- ZrC (zirconium carbide) (Fm-3m), under (001)[110] shear, all other stress components relaxed: DFT (r2SCAN) Zr-C bond length (most elongated bond of this type) under a shear strain of 17.5% 2.415 Å, Zr-C bond length (most elongated bond of this type) under a shear strain of 21% 2.445 Å, Zr-C bond length (most elongated bond of this type) under a shear strain of 24.5% 2.484 Å, Zr-C bond length (most elongated bond of this type) under a shear strain of 28% 2.527 Å, Zr-C bond length (most elongated bond of this type) under a shear strain of 31.5% 2.575 Å